| Compound | Symmetry | Method | Remark | net magnetic moment μ [Bohr magnetons per atom] |
|---|---|---|---|---|
| SnIBr | Imma | r²SCAN+rVV10 | - | 0.00 |
| Sc4Re5Al3 | P-6m2 | r2SCAN | the magnetic order is undecided | 0.09 |
| PbLaGaS4 | P21 | r2SCAN | - | 0.00 |
| CsPdTlAs2 | Pmma | r2SCAN | - | 0.00 |
| YBC | Cmcm | r²SCAN+rVV10 | - | 0.00 |
| ThAl | Cmcm | r2SCAN | the magnetic order is undecided | 0.23 |
| ScCuP2 | P4/nmm | r²SCAN+rVV10 | - | 0.00 |
| BiHg2BeF7 | P1 | r2SCAN | - | 0.00 |